{"formula": "2H-stacked MoTe₂ (P63/mmc) in which tungsten substitutes for 4.17% of the molybdenum atoms (impurity density 5.4×10²⁰ cm⁻³)", "case": "bulk layered crystal, periodic array of neutral dopants, at the undoped r2SCAN+rVV10 lattice, no spin-orbit coupling", "xc": "r2SCAN on r2SCAN+rVV10 geometries", "remark": "not checked against measurements", "energy of the K conduction-band valley above the conduction-band minimum (undoped host) [eV]": 0.139, "doped-minus-undoped energy of the conduction valley at K relative to the conduction band edge [eV]": 0.000, "E_v − E_v,K (undoped host) [eV]": 0.071, "variation with doping of the valence-band valley depth at K below the VB maximum [eV]": -0.005}
{"formula": "2H-MoTe2 (P63/mmc) with Os on 4.17% of the Mo sites (5.4×10²⁰ cm⁻³)", "case": "bulk layered crystal, periodic array of neutral dopants, at the undoped r2SCAN+rVV10 lattice, site symmetry mm2, no spin-orbit coupling", "xc": "TASK on r2SCAN+rVV10 geometries", "remark": "not checked against measurements", "energy of the K conduction-band valley above the conduction-band minimum (undoped host) [eV]": 0.027, "doped-minus-undoped energy of the conduction valley at K relative to the conduction band edge [eV]": -0.003, "E_v − E_v,K (undoped host) [eV]": 0.038, "variation with doping of the valence-band valley depth at K below the VB maximum [eV]": -0.002}